Calculated properties

When one impact of a neutral 5 eV F atom on bare Si(100), with buckled dimers (p(2×2)) (incident along the normal, on a line that passes 1.79 Å from Si at the top and 0.84 Å from Si 1.4 Å below the top, slab at 0 K) is calculated with RPBE on r²SCAN geometries (remark: not checked against measurements; one trajectory, not a mean; too near zero to tell its sign), the permanent energy change from the F impact (relaxed slab with the F and any ejected species at rest, vs. untouched slab and free projectile) is -0.20 eV.
We ran r²SCAN+rVV10 on r²SCAN geometries on one impact of a neutral 5 eV O atom on fluorinated m-HfO₂(1̄11) (18.3 F/nm²) (normal incidence, impact parameter 1.14 Å to F (1.0 Å above the top) and 1.30 Å to Hf (0.5 Å below the top), slab at 0 K) (remark: not checked against measurements; one trajectory, not a mean) and found that its permanent energy change from the O impact (relaxed slab with the O and any ejected species at rest, vs. untouched slab and free projectile) is -1.32 eV.